## CuInBi (space group P63mc)
DFT (PBEsol) results
volume: 23 Å3/atom

## PbSi2CGe2 (space group P3m1)
r²SCAN+rVV10 results
formation energy from the elements: 0.4 eV/atom